Calculated properties

crystal  symmetry  case  method  result  experimental value
MnCo₂Al₄  No. 123  (101) face  DFT-r2SCAN  workfunction 4.28 eV  -
chalcopyrite ZnSnAs2  I-42d  -  DFT-r2SCAN  ρ_calc 5.48 g/cm³; energy above the convex hull of competing phases -93 meV atom⁻¹; cohesive energy 2.88 eV/atom  density = 5.53 g/cm³ (chalcopyrite, pycnometric)
ScZrBi  No. 139  -  r2SCAN+rVV10  formation energy from the elements -0.60 eV/atom  -
sulvanite-type Cu3VTe4  P-43m  -  strained cells' levels (r2SCAN, without spin-orbit coupling)  deformation potential constant E_1 for electrons 1.2 eV  -